Simulation summary

| Crystal | System | Method | Remark | CQ(⁹¹Zr) [MHz] | EFG asymmetry (Vxx − Vyy)/Vzz |
|---|---|---|---|---|---|
| monoclinic O2Zr | zirconium–oxygen divacancy (V_Zr–V_O), charge -3, spin 1/2, on the O site with 3 Zr at a mean 2.09 Å, about C1 symmetry, nucleus: Zr with 7 O at 2.06 to 2.28 Å, 3.39 Å from the atom with the most spin | DFT-HSE06 | not checked against measurements | -26.0 | 0.24 |